Calculated properties

F-covered α-cristobalite SiO₂(101), 4.9 F per nm², etch step F2(g) → 2 F (near the surface, with no covalent bond to it), with none of the surface's bonds parted, where F isn't free, but shares its unpaired electron with O, 2.0 Å away (the first reaction of F2 near the Si-O back bond of (*O)SiF3; once the site has reacted with 2 HF), cell area 1.63 nm² / HSE06-D3(BJ)//r2SCAN+rVV10 (remark: r2SCAN+rVV10 missed its lab check on barriers; a spin crossing wasn't calculated; another bond may react more easily; its electronic state is in doubt) / activation energy from the adsorbed state: 1.24 eV / ΔETS (relative to the separated reactants): 1.21 eV / reverse barrier: 0.15 eV / largest cumulative energy rise between any state and a later one on the reaction pathway: 1.24 eV
Si(100)-(2×1), with one OH and one H on each dimer, and every OH on the same side of the row, reaction O-H* + ZrCl4 → O-ZrCl3* + HCl (first ligand exchange), 1.18 nm² cell / HSE06-D3(BJ)//r2SCAN+rVV10 (remark: r2SCAN+rVV10 missed its lab check on barriers) / activation energy from the adsorbed state: 0.71 eV / ΔETS (vs. separated reactants): -0.66 eV / ΔE‡_rev (adsorbed products → TS): 0.14 eV / overall energy barrier including desorption (largest rise from any state to a subsequent one): 0.72 eV